Computed values

oxidative attack of aqueous H2O2 on the Si–C bond of the Si(OSiH3)3-CH3 cluster used to model a low-κ organosilicate, 3 additional explicit water molecules, 1 M etchant, stepwise oxidation
functional: ωB97M-V/SMD//B3LYP-D4
remark: this method missed its lab check
free energy of the pre-reaction complex with respect to the isolated reactants at 25 °C: 34.2 kJ mol⁻¹
G_rel of the intermediate (adduct, 25 °C, separated reactants as reference): 110.5 kJ mol⁻¹
relative Gibbs energy of the post-reaction complex (25 °C, separated reactants as zero): -306.2 kJ mol⁻¹